formula, case, functional, remark, result
clean Co(0001) surface, "surface Co atom (bonded to 9 Co, and to C of the adsorbate; level with the adsorbate-free surface's top heavy atom; one of 3 alike) beside the adsorbed product of the step SiMe3* → SiMe2* + Me* (earlier: SiMe3(NMe2) dissociates at its bond to NMe2), coverage 1.19 per nm²", PBEsol ΔSCF on r2SCAN+rVV10 geometries, "its lab check passed, but had no case like this; the product may have lower forms; about the mean of a spin-split line", Co 2p3/2 BE shift from the substrate signal -0.15 eV
uncovered (111) face of CoSi2 with a terminal silicon–cobalt–silicon trilayer, "surface Co atom (bonded to 7 Si, and to C of the adsorbate; 0.2 Å below the adsorbate-free surface's top heavy atom) beside intact adsorbed Mo(CO)6, coverage 0.91 per nm²", r2SCAN ΔSCF on r2SCAN+rVV10 geometries, "its lab check passed, but had no case like this; at best metastable, as a reacted form is lower", Co 2p3/2 BE shift from the substrate signal 0.44 eV; initial-state Co 2p3/2 chemical shift referenced to the substrate signal 0.56 eV; Co 2p3/2 final-state shift vs. the substrate line -0.12 eV
clean Ir(111) surface, "Co atom (in C6H5CoO; bonded to 6 C, and to 3 Ir of the surface) of the adsorbed product of the step CoCp(CO)2 → Co(C5H5)(CO)* + CO*, coverage 0.98 per nm²", PBEsol ΔSCF on r2SCAN+rVV10 geometries, not checked against measurements; the product may have lower forms; less sure for a transition metal in a compound, "core-level Co 2p3/2 binding-energy shift (relative to Co bonded to 7 C in gaseous CoCp(CO)2, after adding the adsorbate-free surface's work function) -2.08 eV"